Calculated properties

## cubic TaZn₃ (space group Pm-3m, No. 221)
revTPSS results
computed energy gap: 0.00 eV

## trigonal ordered Mg₀.₇₅Cd₀.₂₅Po (space group P-3m1, No. 164)
r2SCAN+rVV10 results
bulk modulus B: 46 GPa

## orthorhombic MgZnSi₂P₄ (space group P222₁, No. 17)
r2SCAN+rVV10 results
computed minimum vertical gap between the valence and conduction bands: 1.54 eV

## monoclinic ordered In₂Te₃.₅Se₁.₅ (space group Pm, No. 6), gap: HSE06, wavelength: 1310, thickness: 500
r2SCAN+rVV10 with independent particles and HSE06's gap, where absorption reaches 1 per μm results
remark: by direct transitions alone, 0.21 eV above the indirect gap
photon energy at α = 1 × 10⁴ cm⁻¹: 1.89 eV

## NaBiSe2 (space group C2/c), carriers: electrons
hybrid DFT (HSE06) results
min[E_CB2(k) − E_CB1(k)] for k near the CBM (HSE06, up to 5 eV): 0.43 eV

## beta-gallium oxide hydroxide
r2SCAN+rVV10 results
density ρ: 5.47 g cm⁻³
ΔE vs. competing phases: 10 meV/atom
energy of cohesion: 4.54 eV per atom
lab value: GaO(OH) (phase not stated): density 5.23 g/cm³ (orthorhombic)

## VIrGe (space group F-43m), (210) surface
DFT (r2SCAN) results
remark: may be polar
E_surf: 2.38 J m-2

## BaNb2O6 (space group R3m)
DFT (r2SCAN) results
high-frequency relative permittivity: 5.03
frequency of the lowest-lying optic mode at the zone centre: 139 cm-1
maximum phonon frequency ω_max at Γ (with NAC): 902 cm-1
average polar-mode frequency ⟨ω⟩: 234 cm-1